DFT results

HSE06 on r²SCAN geometries run on non-crystalline InGaZnO4 formed by cooling at 3 kelvin per picosecond, In atom (neighbours O at 2.11, 2.12, 2.22, 2.24 and 2.29 Å; nearest metal Zn at 3.00 Å; 4.64 Å from the defect) at an O vacancy (charge +1; the missing O was bonded to 1 In, 1 Ga and 2 Zn; nearest metals Ga at 1.9 Å, Zn at 2.0 Å, Zn at 2.3 Å, In at 2.5 Å and Zn at 3.0 Å) (remark: a learned potential made the glass; this form is never the stable one in HSE06) finished: s-like net spin within the atom's PAW radius = 0.006 electrons, p-electron spin moment of the atom within its PAW sphere = 0.004 electrons, d spin density integrated over the atom's PAW sphere = 0.001 electrons
LAK on r²SCAN geometries run on amorphous gallium-zinc oxide (1:1 Ga:Zn), Ga atom (neighbours O at 1.85, 1.91 and 1.92 Å; nearest metal Ga at 2.91 Å; 1.83 Å from the defect) with the most spin in its sphere at an O vacancy (charge +1; the missing O was bonded to 1 Ga and 3 Zn; nearest metals Ga at 1.8 Å, Zn at 2.1 Å, Zn at 2.7 Å, Ga at 2.8 Å and Zn at 3.1 Å) (remark: a learned potential made the glass; this form is never the stable one in HSE06) finished: s-like net spin within the atom's PAW radius = 0.153 electrons, p-electron spin moment of the atom within its PAW sphere = 0.124 electrons, d spin density integrated over the atom's PAW sphere = 0.004 electrons